rev-vdW-DF2 predicts that the reaction Ru(acac)* → Ru* + acac* on Ru(10-11) (acac: acetylacetonate) (remark: this method missed its lab check; close to its periodic image, so may depend on the cell's size; the barrier may be too low, as DFT didn't follow the whole path) has an Ea from the adsorbed reactant of 0.65 eV.

r2SCAN+rVV10//rev-vdW-DF2 gives the elementary step CH2* + * → CH* + H* on Mo(321) (remark: the same calculation in rev-vdW-DF2 missed its lab check) an Ea from the adsorbed reactant of 0.40 eV.